DFT results

hcp cobalt metal; DFT-r2SCAN; density: 9.21 g/cm³; energy above competing phases: 34 meV/atom; cohesive energy: 4.70 eV/atom; states at Fermi level: 0.79 per eV per atom; vs observed: density = 8.8 g/cm³ (hexagonal, 293 K), cohesive energy = 4.39 eV per atom (0 K)
SrSc2Se4 (Pnma), temperature: 300; Boltzmann equation in r²SCAN+rVV10; mean lattice thermal conductivity at 300 K by the Boltzmann equation in r2SCAN: 3.23 W/(m K); lattice thermal conductivity in its worst direction at 300 K by the Boltzmann equation in r2SCAN: 2.23 W/(m K); ratio of the best direction's lattice thermal conductivity to the worst's at 300 K by the Boltzmann equation in r2SCAN: 2.27; mean width of the phonons, as a share of their frequency, in r2SCAN with dispersion forces at 300 K: 1.2 %; share of the lattice thermal conductivity that is tunnelling between modes in r2SCAN with dispersion forces at 300 K: 9.00 %